| formula | symmetry | system | theory | quadrupole splitting (Ir) [mm/s] | field gradient Vzz (Ir) [×10²¹ V/m²] | field gradient's asymmetry (Ir) |
|---|---|---|---|---|---|---|
| IrAuZn | P4/nmm | Mössbauer signal from 193Ir nuclei | DFT (r2SCAN) | 0.22 | 1.44 | 0.00 |